Simulation summary

Pu3Ru2Hg (P4/mmm) was studied in DFT (PBE), where its magnetic moment equals 1.5 μB/atom.
Within r2SCAN meta-GGA, hexagonal Hf2NiAsP (P6_3/mmc) is found to have a magnetic moment of 0.0 μB/atom.
tetragonal NaNi2O4 (I4_1/amd) was studied in r2SCAN meta-GGA (remark: the magnetic order is undecided), where its magnetic moment equals 0.1 μB/atom.
Within r2SCAN+rVV10, trigonal Mg(BH4)2 (magnesium borohydride) (P-3m1) is found to have a magnetic moment of 0.0 μB/atom.
orthorhombic K2Al2Si3O10·2H2O (Fdd2) was studied in r2SCAN+rVV10, where its magnetic moment equals 0.0 μB/atom.
tetragonal NdRuSi3 (I4mm) was studied in DFT (PBE) (remark: 4f moments left out), where its magnetic moment equals 0.0 μB/atom.
monoclinic Li5Mn4N6 (Cm) was studied in r2SCAN meta-GGA, where its magnetic moment equals 0.0 μB/atom.
SrNi2AlO6 (C2/m) was studied in r2SCAN meta-GGA (remark: the magnetic order is undecided), where its magnetic moment equals 0.1 μB/atom.
cubic EuSO4 (europium(II) sulfate) (F-43m) was studied in r2SCAN meta-GGA, where its magnetic moment equals 1.2 μB/atom.
ilmenite zinc metastannate was studied in r2SCANh, where its magnetic moment equals 0.0 μB/atom.
Within r2SCAN meta-GGA, hexagonal Ca5Ir9B2Sb2 (P-6m2) is found to have a magnetic moment of 0.0 μB/atom.
Within r2SCAN meta-GGA, trigonal LiAg2Se2 (P-3m1) is found to have a magnetic moment of 0.0 μB/atom.